Simulation summary

VNbO4 (Imm2), N substituting for O (next to 1 Nb and 1 V), 12.5% N by DFT-PBEsol -> DOS within ~0.4 eV of EF 0.352 states/eV per atom, spin polarisation near the Fermi level 73.28 %, total magnetization of the cell 2.985 μ_B, max. atomic spin moment ms 1.120 μ_B
Zr2NbMoC4 (P-1, no. 2), Si at the C position (Si_C) (next to 2 Mo, 1 Nb and 3 Zr), 1 in every 16 substituted by DFT-r2SCAN -> DOS within ~0.4 eV of EF 0.331 states/eV per atom
TaWS2Se2 (P3m1, no. 156) by DFT (LDA) -> DOS within ~0.4 eV of EF 0.361 states/eV per atom
1T'-molybdenum ditelluride by r2SCAN+D3(BJ) -> DOS within ~0.4 eV of EF 0.300 states/eV per atom
LaIrGe3 (I4mm, no. 107) by MS2 -> DOS within ~0.4 eV of EF 0.306 states/eV per atom
Sn2Si5 (R3m, no. 160), neutral Si antisite on the Sn site (Si_Sn) (site 2 of 4), 42-atom supercell by DFT-r2SCAN -> DOS within ~0.4 eV of EF 0.040 states/eV per atom
Be4PdZn (F-43m, no. 216), Al at the Zn position (Al_Zn), 1 in every 4 substituted by DFT (LDA) -> DOS within ~0.4 eV of EF 0.135 states/eV per atom
HfTi3N2 (Pmn21, no. 31) by DFT-r2SCAN -> DOS within ~0.4 eV of EF 0.465 states/eV per atom